First-principles data

| Compound | Space group | Case | Method | Total magnetic moment per atom [μB per atom] |
|---|---|---|---|---|
| Ni5Fe4(100) surface | I4/mmm, No. 139 | t_film = 15.0 Å | HSE06 hybrid DFT | 1.83 |
| Ni5FeMn4(101) surface | P4/mmm, No. 123 | t_film = 10.7 Å | HSE06 hybrid DFT | 2.38 |